| crystal | symmetry | case | functional | remark | E_vac − E_VBM [eV] |
|---|---|---|---|---|---|
| monoclinic O4SrTe (001) surface | No. 15 | 4.1 Å thick | HSE03 | - | 6.7 |
| tetragonal BaO2 | I4/mmm | (100) surface, 15.1 Å film | LDA | - | 3.4 |
| rhombohedral InSbSnTe4 | No. 160 | two-dimensional structure, 2-layer | LDA | doubtful | 5.3 |
| monoclinic lithium lanthanum rhenium oxide (LiLa2ReO6) | No. 14 | (010) slab, 8.5 Å thick | HSE06 | - | 5.3 |